Compound  Space group  System  Theory  Mean density of states in a window of roughly ±0.2 eV centred on EF [states/eV per atom]
ZrTiNbN₃  Imm2, orthorhombic  -2.4% biaxial strain parallel to (001)  DFT (PBE)  0.372